| formula | system | method | smallest Pd-Cu spacing around the Pd solute [Å] | Bader charge of the palladium solute [e] | Voronoi volume VV of solute Pd [Å³] |
|---|---|---|---|---|---|
| Pd at the Σ17 (410) symmetric tilt grain boundary ([001] tilt axis) in fcc Cu | most stable site, one solute atom per 0.79 nm² | DFT-r2SCAN | 2.63 | -0.27 | 14.8 |